Calculated properties

compound  system  method  remark  l = 0 component of the spin population in the atom's PAW augmentation sphere [electrons]  on-site p spin magnetisation within the PAW radius [electrons]
amorphous InGaZnO4 of low density (5.53 g/cm³)  O atom (neighbours Ga at 1.82 Å (which has 4 O), Zn at 1.94 Å (4 O), Zn at 2.00 Å (4 O), Zn at 2.27 Å (4 O); 2.47 Å from the defect) at interstitial H (charge 0; as H on metal; nearest metals Zn at 1.8 Å, Zn at 1.8 Å, Zn at 2.5 Å, Zn at 2.6 Å and Ga at 2.8 Å)  DFT-r2SCAN  a learned potential made the glass; the structure isn't a minimum in HSE06; this form is never the stable one in HSE06  0.004  0.098